gas-phase ion-pair formation e⁻ + Si(NEtMe)(OMe)2 → Si(OMe)2⁺ + NEtMe⁻ + e⁻ by B2GP-PLYP-D3(BJ)//ωB97X-D3(BJ) (remark: not checked against measurements) → thermochemical threshold at 0 K 9.80 eV
Hg2Cd in No. 139, r2SCAN structure by HSE06 + Boltzmann transport with a constant relaxation time (remark: the same calculation in r2SCAN missed its lab check on Hall coefficients for a constant mean free path; the lattice has imaginary phonons at 295 K in one or more functionals; the mean Hall coefficient's sign depends on the scattering that is assumed) → ordinary Hall effect (OHE) coefficient in a weak a-axis magnetic field at 295 K (negative for electrons) -0.287 ×10⁻¹⁰ m³/C, R_H (ordinary, B → 0, B ∥ c, T = 295 K, negative if electron-like) -0.051 ×10⁻¹⁰ m³/C, directionally averaged low-field Hall coefficient R_0 at T = 295 K -0.208 ×10⁻¹⁰ m³/C
O-transfer step from adsorbed CH2C(O)CHN(CH2)CH2O to the Cu(111) surface, CH2C(O)CHN(CH2)CH2O* → CH2N(CH2)CHC(CH2)O* + O* by r2SCAN+rVV10//rev-vdW-DF2 (remark: the same calculation in rev-vdW-DF2 missed its lab check) → forward activation barrier from the adsorbed reactant 0.67 eV
anatase-type TiO2 with a clean exposed (101) plane, ordered monolayer of the carboxylic acid C7H6O2 (R-COOH → RCOO* + H*, R = phenyl, H* on a surface anion), 5.17 molecules per nm², 2 per cell by rev-vdW-DF2 (remark: not checked against measurements; protons moved, so the layer isn't quite the equation's product) → SAM formation energy per molecule vs the unfunctionalized surface and gas-phase precursor (negative if exothermic) -1.33 eV, areal reaction energy ΔE/A (uncoated surface and gas as reference, ΔE < 0 favorable) -6.9 eV/nm²
gas-phase reaction GeHEt3 → GeHEt2 + Et by ωB97M-V//PBE0-D3(BJ) → bond dissociation energy at 298 K (as an enthalpy) 315.4 kJ/mol, free energy change ΔG for the reaction at 298 K, 1 bar 255 kJ/mol, free energy change ΔG for the reaction at 500 K, 1 bar 213 kJ/mol, free energy change ΔG for the reaction at 700 K, 1 bar 171 kJ/mol
amorphous indium-gallium oxide (1:1 In:Ga), In atom (bonded to 4 O; 3.87 Å from the defect) at an O vacancy holding one H (charge +1; as H on metal; the missing O was bonded to 2 In and 1 Ga; nearest metals In at 1.8 Å, In at 2.0 Å, Ga at 2.8 Å, In at 3.6 Å and Ga at 3.7 Å) by HSE06 on r2SCAN geometries (remark: such values missed their lab check, which had only other elements; a learned potential made the glass; includes a lasting rearrangement of the glass; the sign means little, as η is near 1) → QCC C_Q for In-115 -302 MHz
GeF2Cl⁻ formation by electron attachment to gas-phase GeHF2Cl with loss of a neutral hydrogen atom by B2GP-PLYP-D3(BJ)//ωB97X-D3(BJ) (remark: not checked against measurements) → thermochemical threshold at 0 K -0.32 eV
CuAl2 in No. 140, freestanding (110) thin film (t = 3.11 nm), 29 atomic layers, both faces Al-terminated and cut 1.35 Å above the next Al layer, 300 K, current along [1-1-1] by RPBE on rescaled r2SCAN geometries (remark: not checked against measurements) → width-normalized ballistic conductance 32.8 G₀/nm, ballistic electrical conductance divided by cross-section area 0.802 ×10¹⁵ S/m², ballistic conductance per unit area relative to bulk 0.826, relative conductivity σ/σ_bulk (constant-τ approximation, same τ for both) 0.661
amorphous Ga2O3, O vacancy (charge +1; the missing O was bonded to 2 Ga; nearest metals Ga at 1.9 Å, Ga at 2.9 Å, Ga at 3.1 Å, Ga at 3.4 Å and Ga at 3.5 Å) by HSE06 on r2SCAN geometries (remark: not checked against measurements; a learned potential made the glass; this form is never the stable one in HSE06) → standard deviation of the complete electron paramagnetic resonance line shape from hyperfine coupling to indium, gallium and hydrogen nuclei 194.5 mT, second-moment width √M_2 of the full In, Ga and H ESR hyperfine envelope omitting the nucleus with the largest share of M_2 1.9 mT, effective fraction of the ~180-atom cell over which the spin is delocalised (participation ratio) 0.014
MoN in Pnma, neutral Mo vacancy, removed Mo referred to the pure element by r2SCAN meta-GGA (remark: not checked against measurements; the defect's cell may have distorted, which slightly raises its energy) → ΔE_f 1.0 eV
clean surface of amorphous HfO2, reaction Hf* + Hacac(g) → Hf(acac)* + H* (on O) at a top Hf atom (originally bonded to 5 O), 1.19 nm² cell by HSE06-D3(BJ)//r2SCAN+rVV10 (remark: not checked against measurements; one patch of a glass that a learned potential made) → ΔE_rxn for the ligand-uptake step -3.22 eV
Mo_Ir defect 0.3 Å beneath the Al/Ir-terminated (110) surface of IrAl by RPBE on rescaled rev-vdW-DF2 geometries (remark: the same calculation in rev-vdW-DF2 missed its lab check on pure metals; run without spin, though it may be magnetic) → Mo-for-Ir substitution energy vs. solid molybdenum and iridium 1.98 eV, energy of segregation from the corresponding site 4.4 Å deep to this site (negative if favorable) -0.15 eV